DFT results

We ran DFT-PBE on Ga3AlN4 [Cm] (+1% biaxial strain in the (001) plane) and found that its lattice parameter a is 10.69 Å, its unit-cell parameter b is 3.223 Å, its cell length c is 10.98 Å, its theoretical density is 5.221 g cm⁻³, its average nearest-neighbor distance ⟨dNN⟩ is 1.946 Å and its d_min(N–first shell) is 1.912 Å.

When LiSnBi [F-43m] is calculated with DFT-PBEsol, the heat of formation is -0.1 eV/atom.

We ran DFT-r2SCAN on cubic perovskite BaMoO3 and found that its volume per atom is 13 Å^3/atom.

We ran rSCAN on CoFe [Pm-3m] (uniaxial strain ε = +3% along [111]) and found that its theoretical bandgap is 0.0 eV. Measurements on unstrained CoFe (phase not stated) find a band gap of 0 eV (metallic, no gap).

When CsLaNi4As4 [C2/m] is calculated with MACE-MPA-0 (machine-learned potential), the frequency of the lowest Γ-point optical mode (negative values denote imaginary frequencies) is 39.88 1/cm.

When Ca3MnReO7 [I4mm] is calculated with DFT-PBEsol, the heat of formation is -2.4 eV/atom.

When PbAl2HfO6 [I-42m] is calculated with WC (remark: doubtful: it includes the strain energy of another functional's geometry), the heat of formation is -2.7 eV/atom.

When Pb3HgSe4 [Pm] is calculated with DFT-PBEsol, the mean distance between the lead site and the 4 closest atoms is 2.942 Å.